We ran r²SCAN on L12 Ni3Sn and found that its shear modulus is 86 GPa and its Young's modulus (Y) is 223 GPa. We ran GGA-PBEsol on LiPd7As2 [I4/mmm] and found that its shear modulus is 49 GPa and its Young's modulus (Y) is 132 GPa. We ran r²SCAN+U on RaFe2(PO4)2 [P21/c] and found that its shear modulus is 32 GPa and its Young's modulus (Y) is 83 GPa. We ran r²SCAN on Ca4Ru6O19 [I23] and found that its shear modulus is 37 GPa and its Young's modulus (Y) is 100 GPa.